Simulation summary

We ran DD-PBE0 on HSE06 geometries on an As–Ti defect pair (As$_{\mathrm{Si}}$–Ti$_{\mathrm{Si}}$) in 4H-SiC (4H polytype, charge 0, spin 1/2, on the hexagonal site of Si and the quasi-cubic site of Si, about Cs symmetry, nucleus: Si with 4 C at 1.84 to 1.91 Å, 3.0 Å from the atom with the most spin) and found that its net spin on the atom (in its Voronoi cell) is 0.010 electrons.
When C on O's site next to Sn on Hf's site in monoclinic HfO2 in P21/c (charge +1, spin 1/2, on the O site with 3 Hf at a mean 2.08 Å, about C1 symmetry, nucleus: Hf with 6 O at 2.04 to 2.17 Å and 1 C at 2.33 Å, 2.33 Å from the atom with the most spin) is calculated with DD-PBE0 on HSE06 geometries (remark: this charge is never the stable one), the net spin on the atom (in its Voronoi cell) is 0.083 electrons.
We ran DD-PBE0 on HSE06 geometries on a F–Si defect pair (F$_{\mathrm{O}}$–Si$_{\mathrm{Hf}}$) in hafnon (HfSiO$_{4}$) (charge +2, spin 1/2, about C1 symmetry, nucleus: Hf with 8 O at 2.05 to 2.56 Å, 2.15 Å from the atom with the most spin) and found that its net spin on the atom (in its Voronoi cell) is -0.011 electrons.